Computed values

At the HSE06 level, the In$_{\mathrm{Mo}}$ defect in a sheet of MoS$_{2}$ (1/12 substitution) (remark: doubtful) shows a total spin moment per cell of 3 μB.
According to PBEsol+U, the neutral Li$_{\mathrm{i}}$ defect in CrLi$_{2}$O$_{4}$ (Cmcm) (28 atoms per supercell) has a total spin moment per cell of 1 μB and a maximum spin magnetic moment on a single atom of 0.628 μB.
According to PBEsol, the Cu$_{\mathrm{Zn}}$ defect (site 2 of 2) in Zn$_{2}$HgCd$_{2}$S$_{5}$ (R3m) (1/8 substitution) (remark: doubtful: the moment doesn't fit the electron count, so bands are partly filled on this k-mesh) has a total spin moment per cell of 0.555 μB and a maximum spin magnetic moment on a single atom of 0.209 μB.
According to PW91, a silver substitutional on zinc (site 1 of 2) in Zn2HfSnO6 (R3) (with 12.5% silver) has a total spin moment per cell of 1 μB and a maximum spin magnetic moment on a single atom of 0.351 μB.
At the PBE level, the neutral Sr self-interstitial in Ti2HfSrBa2O9 (P3m1, trigonal) (30 atoms/cell) (remark: doubtful) shows a total spin moment per cell of 0.115 μB and a maximum spin magnetic moment on a single atom of 0.086 μB.
According to r2SCAN, the Ti$_{\mathrm{Ta}}$ defect in LiNbO3-type TaLiO$_{3}$ (1/8 substitution) (remark: doubtful) has a total spin moment per cell of 1 μB and a maximum spin magnetic moment on a single atom of 0.130 μB.
At the LDA level, a neutral In vacancy in InAlPSb (R3m) (28-atom cell) (remark: doubtful) shows a total spin moment per cell of 1.004 μB.
At the PBE level, a neutral Mg vacancy in SrMgSeTe (R3m) (28-atom cell) (remark: doubtful) shows a total spin moment per cell of 0.284 μB and a maximum spin magnetic moment on a single atom of 0.032 μB.
At the PBE level, the N$_{\mathrm{O}}$ defect (site 2 of 3) in B-Ta$_{2}$O$_{5}$ (C2/c) (5% N-doped) shows a total spin moment per cell of 1 μB and a maximum spin magnetic moment on a single atom of 0.526 μB.
According to PBE, the Si$_{\mathrm{As}}$ defect (next to 1 Al and 3 In) in Al$_{2}$GaIn$_{2}$As$_{5}$ (Cm) (1/15 substitution) (remark: doubtful) has a total spin moment per cell of 0.100 μB and a maximum spin magnetic moment on a single atom of 0.008 μB.
According to PBE, a vanadium atom occupying a Zr lattice site (site 2 of 2) in Zr$_{3}$HfO$_{8}$ (Pmm2) (1/12 substitution) has a total spin moment per cell of 1 μB.
At the r2SCAN level, the neutral V$_{\mathrm{P}}$ defect in Ga$_{3}$P$_{2}$As (I$\bar{4}$m2) (30 atoms per supercell) (remark: doubtful) shows a total spin moment per cell of 0.977 μB.
According to PBE, the Sb$_{\mathrm{Sn}}$ defect (4-fold site) in Sn$_{3}$N$_{4}$ (I4$_{1}$/amd) (1/12 substitution) (remark: doubtful) has a total spin moment per cell of 0.220 μB and a maximum spin magnetic moment on a single atom of 0.037 μB.
At the PBEsol level, the neutral V$_{\mathrm{Si}}$ defect in Ge$_{2}$SiN$_{4}$ (I$\bar{4}$2d) (28 atoms per supercell) shows a total spin moment per cell of 4 μB and a maximum spin magnetic moment on a single atom of 0.488 μB.
At the r2SCAN level, V substituting for Zr in HfZrSiGeO8 (I-4) (1 in 4) shows a total spin moment per cell of 1 μB and a maximum spin magnetic moment on a single atom of 0.958 μB.
At the r²SCAN+rVV10 level, the neutral Mn$_{\mathrm{Mo}}$ defect in MoMnO$_{4}$ (P2/c) (24 atoms per supercell) (remark: not the ground state) shows a total spin moment per cell of 21 μB and a maximum spin magnetic moment on a single atom of 3.487 μB.
According to PBEsol, the neutral V$_{\mathrm{N}}$ defect (site 3 of 4) in alpha-Ge$_{3}$N$_{4}$ (28 atoms per supercell) (remark: doubtful) has a total spin moment per cell of 0.333 μB and a maximum spin magnetic moment on a single atom of 0.030 μB.
At the PBEsol level, a vanadium atom occupying a W lattice site in tetragonal WSrO$_{4}$ (1/4 substitution) (remark: doubtful: it relaxed to a cell whose proportions differ from the given one's by over 8%) shows a total spin moment per cell of 1 μB and a maximum spin magnetic moment on a single atom of 0.176 μB.
At the r2SCAN level, the Si$_{\mathrm{P}}$ defect (site 1 of 5) in Al$_{3}$Ga$_{3}$P$_{5}$As (P3m1) (5% Si-doped) (remark: doubtful: the moment doesn't fit the electron count, so bands are partly filled on this k-mesh) shows a total spin moment per cell of 0.516 μB and a maximum spin magnetic moment on a single atom of 0.072 μB.
According to PBEsol, a neutral Mg vacancy (site 3 of 3) in Mg3CdF8 (Pmmm) (36-atom cell) (remark: doubtful) has a total spin moment per cell of 2 μB.
At the LDA level, the Si$_{\mathrm{Bi}}$ defect (site 3 of 4) in Bi$_{4}$Se$_{3}$Te$_{3}$ (Cm) (1/12 substitution) (remark: doubtful: the moment doesn't fit the electron count, so bands are partly filled on this k-mesh) shows a total spin moment per cell of 0.773 μB and a maximum spin magnetic moment on a single atom of 0.232 μB.
According to PBEsol, the Si$_{\mathrm{As}}$ defect (site 2 of 2) in VLi$_{7}$As$_{4}$ (C2/c) (1/8 substitution) (remark: doubtful) has a total spin moment per cell of 0.413 μB and a maximum spin magnetic moment on a single atom of 0.056 μB.
According to PBEsol, Si substituting for B (site 3 of 3) in AlBP2 (P3m1) (1 in 9) (remark: doubtful) has a total spin moment per cell of 0.453 μB and a maximum spin magnetic moment on a single atom of 0.032 μB.
At the PBEsol level, the Al$_{\mathrm{Si}}$ defect (site 1 of 4) in SiO$_{2}$ (P1) (1/8 substitution) shows a total spin moment per cell of 1 μB and a maximum spin magnetic moment on a single atom of 0.229 μB.